First-principles data

r2SCAN+rVV10 run on α-PbO2-type TiO2 with 2 Te for Ti in 8 formula units, one quasi-random cell, stress-free, space group Pc (remark: not checked against measurements; the α-PbO2-type cell's phonons weren't tested) finished: mean bond distance around Ti = 1.929 Å, ECoN(Ti) = 5, mean bond distance around Te = 2.047 Å, ECoN(Te) = 4.7
TASK run on interstitial H near the interface of Si3N4 on the polar faces of GaN, 2.5 Å into the amorphous Si3N4 from interface 2, the N face, (000-1), of GaN against Si3N4, bonded to 1 N at charge +1, bonded to 1 Si at charge -1 (remark: one site in one model; one charge is only metastable; the H stays a proton, with its electrons on the stack's own atoms; the same calculation in HSE06 missed its lab check) finished: E_t − E_v (+1/0), GaN = 3.96 eV
DD-PBE0 on HSE06 geometries run on bixbyite In2O3 in Ia-3, Ru on In's site, charge +2, spin 3/2, on the In site with 6 O at a mean 2.18 Å, about S6 symmetry, nucleus: In with 6 O at 2.11 to 2.24 Å, 3.85 Å from the atom with the most spin, mean of 6 alike finished: C_Q(¹¹⁵In) = -139 MHz, net unpaired spin inside the atomic Voronoi polyhedron = 0.002 electrons
rev-vdW-DF2//r2SCAN+rVV10 run on (110) MgF2, reaction Mg* + 2 F* + 2 Ga(NMe2)3(g) → Mg vacancy + Mg(NMe2)2(g) + 2 GaF(NMe2)2(g) at a top Mg atom (originally bonded to 5 F), 1.58 nm² cell (remark: r2SCAN+rVV10 missed its lab check on which materials etch) finished: overall ΔE per removed atom = 6.85 eV